Simulation summary

Q: What does RPBE give for a 6-atom Ru cluster on the bare TiN(100) surface (prior to any reaction with the substrate) (remark: the same calculation in r2SCAN+rVV10 missed its lab check)?
A: The energy of the heaped or upright form less the flat-lying form is -0.46 eV.

Task: estimate the PBE0-D3(BJ) result for gaseous W(NtBu)2(OiPr)2.
Answer: central-atom-to-ligand W-N distance 1.748 Å, central-atom-to-ligand W-O distance 1.886 Å, intrinsic atomic orbital partial charge on the central tungsten 1.64 e and atoms-in-molecules (AIM) charge of the central W atom 2.70 e

Task: estimate the PBEsol result for the N$_\text{S}$–Nb$_\text{Mo}$ complex in 2H-MoS$_2$ (2H, expt. lattice constants, q = 0, Cs defect symmetry).
Answer: average N–Mo bond length over 2 bonds to the defect N 1.985 Å

Task: estimate the HSE06 result for the Ge$_\text{Si}$–N$_\text{Si}$ complex in c-Si (charge 0, spin 1/2, about C3v symmetry, nucleus: Si with 4 Si at 2.34 to 2.36 Å, 3.84 Å from the atom with the most spin, mean of 6 alike) (remark: sensitive to the k-mesh; the isotropic part lacks core polarization).
Answer: ²⁹Si isotropic hyperfine coupling constant -4.31 MHz and axial component b of the ²⁹Si hyperfine tensor (A∥ = a + 2b) 0.24 MHz

Q: What does ωB97M-V//ωB97X-D3(BJ) give for gaseous RuCl2⁺ (quartet, cation of: ruthenium dichloride)?
A: The spin-state splitting E$_{sextet}$ − E$_{quartet}$ (no ZPE) is 0.20 eV.

Task: estimate the B3LYP-D4/C-PCM result for the aqueous cleavage of the Ga-P bond of Ga(OH)2(H2O)-PH2 (a cluster model of GaP) by HF (3 further explicit waters, etchant at 1 mol/L, a path on which the metal first binds the new group) (remark: this method missed its lab check; the metal has fewer neighbors than in many solids, so may react far more easily than its film; the metal may hold too few waters; ωB97M-V's barriers on metals are below measured ones).
Answer: increase in Gibbs energy at 25 °C across the pair of points setting the barrier in ωB97M-V 66.4 kJ/mol

Task: estimate the PBEsol result for the Sigma 17 (223)[1$\bar{1}$0] symmetrical tilt GB in carbon with the diamond structure (remark: not checked against measurements; a lower structure may exist).
Answer: specific grain boundary energy 2.483 J/m^2

Task: estimate the r²SCAN+rVV10 result for wurtzite Al0.67Sc0.33N with Be on 4.17% of the cation sites and O on 4.17% of the anion sites (stress-free, one quasi-random Al30Sc16Be2N46O2 cell, single domain).
Answer: clamped-ion piezoelectric constant e33 -0.50 C/m2, internal-strain contribution to the piezoelectric constant e33 3.11 C/m2 and C33 (clamped-ion) 361 GPa

Q: What does LC-ωPBE-D3(BJ)/SMD//B3LYP-D4 give for the aqueous reaction Si(NH$_2$)$_2$F-N(SiH$_3$)$_2$ + OH⁻ (Si–N scission, SiN_x cluster model) (associative attack at 1 molar etchant, with 3 more water molecules included explicitly) (remark: this method missed its lab check; the change with temperature is unreliable; probably overstates the barrier, as another protonated group would leave first; ωB97M-V's Si-N barriers are far below those from measured etch rates)?
A: The decadic logarithm of the Eyring–Polanyi rate per bond in s⁻¹ at 80 °C with etchant at 1 mol dm⁻³ is 2.8.

Task: estimate the r²SCAN+rVV10 result for a shorted MIM structure with VN(001) plates and a (001)-oriented P4mm KNbO$_3$ insulator (17 cation planes thick, ending in KO, rock-salt VN strained to fit the film, abrupt single-domain model, polarity named as it started, planes counted from the interface that the polarization points away from) (remark: not checked against measurements; the film lost most of its polarization as it relaxed).
Answer: mean Bader charge per cation in cation plane 1 0.81 e, mean Bader charge per cation in cation plane 2 2.72 e, mean Bader charge per cation in cation plane 3 0.83 e, mean Bader charge per cation in cation plane 4 2.80 e, mean Bader charge per cation in cation plane 5 0.83 e and mean Bader charge per cation in cation plane 6 2.82 e

Q: What does r2SCAN give for a Si dangling bond (backed by one Ge, one O and one Si) with added H near the interface of HfO2/SiO2 on Si0.5Ge0.5(001) strained to Si (0.6 Å into the Si0.5Ge0.5 from interface 1, the upper (001) face of Si0.5Ge0.5 against SiO2) (remark: one site in one model; a lower structure may be missing; the same calculation in HSE06 missed its lab check)?
A: The reaction energy ΔE of passivation by atom exchange with H$_2$ molecules, for a Fermi level in the middle of the Si$_{0.5}$Ge$_{0.5}$ band gap (ΔE < 0 if exothermic) is -1.22 eV.

Task: estimate the r²SCAN+rVV10 result for a free-standing (001) film of 10 cation layers cut from rutile (P42/mnm) TiO2 (2×2 cell, with 2 NH3 taken up on each face per 84 Å² cell) (remark: not checked against measurements; sensitive to the arrangement of H).
Answer: magnitude of the vacuum-level offset between the two faces 0.00 eV and Δ(E$_{vac}$ − E$_{VBM}$) relative to the bare film (bulk VBM, mean of the two faces) -0.60 eV

Task: estimate the HSE06 result for Bi on In's site in InAl7N8 (Cm) (an ordered alloy).
Answer: closest bismuth–nitrogen distance, charge state +2 2.05 Å, bismuth displacement from the lattice site in the +2 charge state 0.01 Å, closest bismuth–nitrogen distance, charge state +1 2.12 Å, bismuth displacement from the lattice site in the +1 charge state 0.04 Å, closest bismuth–nitrogen distance, charge state 0 2.17 Å and bismuth displacement from the lattice site in the 0 charge state 0.09 Å

Q: What does r2SCAN give for Cu at the coincidence interface of Rh(111) with O-terminated α-quartz SiO2(0001) (most stable site, one solute atom per 0.81 nm², matched at 13:4 surface cells, rotated by 13.9°, SiO2 strained by -1.5% and -1.5%) (remark: an idealized interface, with no sites tried inside the SiO2)?
A: The nearest Rh neighbour distance from the Cu solute is 2.61 Å, the nearest O neighbour distance from the Cu solute is 3.01 Å, the nearest Si neighbour distance from the Cu solute is 3.42 Å, the QTAIM charge of the Cu solute is 0.28 e and the copper solute atomic volume from Voronoi analysis is 15.9 Å³.

Q: What does PBEsol ΔSCF on r²SCAN+rVV10 geometries give for a Hf atom (in C4H12HfO4; bonded to 4 O, and to F of the surface) of reacted Hf(OMe)4 (turned into C4H12FHfO4 (with F from the slab, on Si)) on β-Si3N4(0001) with 6.0 F and 6.0 NH per nm² (surface coverage 0.67 nm⁻²) (remark: its lab check passed, but had no case like this; its calibration, in a metal, may not carry over; other products may be lower; less sure for a transition metal in a compound)?
A: The BE(Hf 4f7/2) relative to E$_{vac}$ of the surface prior to adsorption (single-line experimental calibration) is 21.05 eV.

Q: What does r²SCAN+rVV10 give for the reaction Rh(HCOO)* → Rh(HCOO)(g) at the added Rh atom (originally bonded to 3 Rh) on Rh(111) surface with an adatom (periodic surface cell, 1.55 nm² in area) (remark: not checked against measurements; its electronic state is in doubt; r2SCAN+rVV10's magnetism here may be an artefact)?
A: The energy to desorb the etch product is 4.47 eV.

Q: What does HSE06-D3(BJ)//r²SCAN+rVV10 give for the etch step *Sr + *OH + HF(g) + NH3(g) → *Sr-F + H2O(g) + NH3(g) (HF turning OH into H2O, with NH3 as the proton's relay, with its F going to Sr) on hydroxylated tetragonal SrTiO3(001), SrO-ended, with 3.3 OH that bridge two Sr and 3.3 lattice OH per nm² (1.21 nm² cell) (remark: not checked against measurements; the surface is metastable, as it has a lower form)?
A: The ΔE$_{co}$-ads of the two molecules prior to reaction (negative means binding) is -1.44 eV, the E$_{rxn}$, isolated reactants to isolated products is -0.75 eV, the reaction energy before product desorption, relative to the separated reactants is -1.99 eV and the energy required to desorb both product molecules into the gas phase is 1.25 eV.

Task: estimate the HSE06 result for freestanding 2H-WS$_2$ monolayer with one W vacancy (remark: depends on the cell's size; not checked against measurements).
Answer: neutral defect formation energy referenced to bcc W 7.45 eV, ΔE$_f$, neutral charge state, W-rich conditions 7.45 eV and ΔE$_f$, neutral charge state, S-rich conditions 4.71 eV

Q: What does r²SCAN+rVV10 with PBEsol's Born charges and ε∞ give for the rutile modification of TiO$_2$ (P42/mnm film in (001) orientation, strained toward RhO$_2$ by 25% of the lattice mismatch, ideal rutile axes labeled so that a ≤ b, one domain, fixed lattice vectors, T = 0 K) (remark: this method missed its lab check; functionals disagree over twofold along one direction; undoped rutile TiO2 comes out much too soft)?
A: The average static dielectric constant is 263, the out-of-plane static dielectric constant is 355, the static dielectric constant ε$_0$ in the a direction is 216, the static ε$_r$ along b is 216 and the static permittivity ε$_c$ is 355.

Q: What does one-shot HSE06 on r²SCAN+rVV10 orbitals and geometries give for a freestanding ZrO$_2$ membrane with (100) faces and 6 cation layers, derived from the centrosymmetric Pbcn polymorph (1 adsorbed H$_2$O per face per 29 Å² surface unit cell, indices based on a 5.0 × 5.6 × 5.2 Å unit cell) (remark: not checked against measurements; the Pbcn crystal isn't quite a minimum)?
A: The total energy referenced to the bulk monoclinic (P21/c) crystal and isolated H$_2$O molecules at T = 0 K is 379.9 meV per cation.

Q: What does PBEsol on r²SCAN geometries give for thallium interstitial in methylated silica glass (SiCOH) with two methyls per three silicon atoms (defect charge +2, E$_F$ at mid-gap, mean over cells (lowest-energy site in each)) (remark: not checked against measurements; the glass is a bond-switching model; charge or spin leaves the guest in some cells)?
A: The heat of solution relative to bulk Tl is 4.78 eV and the dissolution energy with respect to a free Tl atom is 2.40 eV.

Q: What does r2SCAN give for an O atom (bonded to 2 In, 1 Ga and 1 Zn; to 1 In, 1 Ga and 2 Zn without the defect; 2.50 Å from the defect) at an O vacancy holding one H (charge +1; as H on metal; the missing O was bonded to 2 In and 1 Zn; nearest metals In at 2.0 Å, In at 2.1 Å, Zn at 2.2 Å, Zn at 3.1 Å and Ga at 3.2 Å) in reduced-density amorphous InGaZnO$_4$ (ρ = 5.24 g cm⁻³) (remark: such values missed their lab check; a learned potential made the glass)?
A: The nuclear quadrupole coupling constant C_Q of ¹⁷O is -3.61 MHz and the η$_Q$ is 0.75.

Q: What does a collision-limit estimate on CCSD(T)//PBE0-D3(BJ) give for the gas-phase reaction Ti(NMe2)(OMe)3 → Ti(NMe2)(OMe)2 + OMe (remark: not checked against measurements)?
A: The log10 of the upper limit to the high-pressure-limit rate constant (s⁻¹) at 200 °C is -26.2, the log10 of the upper limit to the high-pressure-limit rate constant (s⁻¹) at 300 °C is -18.3 and the log10 of the upper limit to the high-pressure-limit rate constant (s⁻¹) at 400 °C is -12.8.

Q: What does r²SCAN with semicore states give for an O atom (bonded to 2 In, 1 Ga and 1 Zn at 1.86 to 2.44 Å) in amorphous In-Ga-Zn-O (In:Ga:Zn = 3:2:1) (defect-free quenched configuration #2) (remark: such values missed their lab check; a learned potential made the glass)?
A: The nuclear quadrupole coupling constant C_Q of ¹⁷O is -3.73 MHz.

Q: What does r²SCAN+rVV10 give for a surface Ti atom (bonded to H and 8 Si; 0.1 Å below the adsorbate-free surface's top heavy atom) beside intact adsorbed acetone on clean (001)-oriented C54 TiSi$_2$ surface (surface coverage 0.64 nm⁻²) (remark: the thin slab distorts; the surface is metastable, as it has a lower form)?
A: The bonded Ti–H distance is 2.15 Å, the shortest Ti-Si bond distance is 2.51 Å and the longest Ti-Si bond distance is 2.98 Å.

Q: What does rev-vdW-DF2 give for MoO2Cl2 adsorbed on Si-terminated hexagonal MoSi2(10-11)?
A: The smallest bond length between Mo of the adsorbate and Si of the surface is 2.54 Å, the minimum Mo-Mo bond length between adsorbate and surface is 2.85 Å, the smallest bond length between Cl of the adsorbate and Si of the surface is 2.15 Å, the smallest bond length between O of the adsorbate and Si of the surface is 1.69 Å, the smallest bond length between O of the adsorbate and Mo of the surface is 2.15 Å and the longest Mo-Cl bond length in the adsorbate is 2.77 Å.

Q: What does HSE06 ΔSCF on r²SCAN+rVV10 geometries give for an O atom (in ClMoO2; bonded to Mo; one of 2 alike) of the adsorbed product of the step Si-H* + MoO2Cl2 → Si-MoO2Cl* + HCl on (100)-oriented Si$_{0.5}$Ge$_{0.5}$ in the 2×1 dimer reconstruction with one chemisorbed H at every dimer atom (surface coverage 0.82 nm⁻²) (remark: not checked against measurements; one random arrangement of the alloy; the product may have lower forms; less sure, as electrons probably drifted into a level that the hole pulls down)?
A: The O 1s XPS chemical shift referenced to the O atom bonded to Mo in the free MoO$_2$Cl$_2$ molecule is -3.32 eV.

Task: estimate the HSE06 result for Ta$_\text{Hf}$ in o-HfO$_2$ (Pca2$_1$) (most stable geometry for each charge state) (remark: the supercell may bias an open shell's anisotropy; not checked against measurements).
Answer: hydrostatic strain-induced shift in formation energy for charge state q = 0 at ΔV/V = -1.5% -38 meV, hydrostatic strain-induced shift in formation energy for charge state q = 0 at ΔV/V = +1.5% 39 meV, ΔE$_{form}$ (-2% biaxial strain, (001) plane, q = 0) -101 meV, ΔE$_{form}$ (+2% biaxial strain, (001) plane, q = 0) 55 meV, formation energy relative to the unstrained crystal at -1% strain under [100] uniaxial stress, defect charge 0 -27 meV and formation energy relative to the unstrained crystal at +1% strain under [100] uniaxial stress, defect charge 0 9 meV

Q: What does TASK on r²SCAN geometries give for SiGe (F-43m) with B replacing 1.56% of the Ge atoms (3.7×10²⁰ cm⁻³) (ordered alloy, periodically repeated neutral dopants, lattice constants fixed at the undoped r2SCAN values, no SOC) (remark: the same calculation in HSE06 missed its lab check)?
A: The calculated dopant-induced band-gap change ΔE$_g$ between host-derived band edges is -0.015 eV.

Task: estimate the r2SCAN result for h-BN-like GaN with 4.17% B substitution on the cation sublattice, layers constrained to be planar (wz (0001) in-plane lattice, ε$_∥$ = +1%, 1 SQS, Ga$_{46}$B$_2$N$_{48}$) (remark: not checked against measurements).
Answer: relative energy (wurtzite film = 0) 488.4 meV per formula unit

Q: What does harmonic transition-state theory on RPBE//rev-vdW-DF2 give for the reaction RuCp2* → Ru(Cp)* + (Cp)* on Ru(0001) precovered with 3.8 NH per nm² (slab area 1.59 × 10⁻¹⁴ cm² per cell) (remark: the saddle is mainly another motion than the bond's breaking; may be too fast, as any rise to the separated fragments isn't counted; the reactant is unbound in this method, so this means little)?
A: The log10(k$_1$/s⁻¹), forward step, T = 200 °C is -12.0, the log10(k$_1$/s⁻¹), forward step, T = 300 °C is -7.7 and the log10(k$_1$/s⁻¹), forward step, T = 400 °C is -4.7.

Q: What does PBEsol give for the bcc W Σ11[1$\bar{1}$0](332) symmetric tilt GB (remark: not checked against measurements)?
A: The ideal work of separation is 5.45 J/m^2.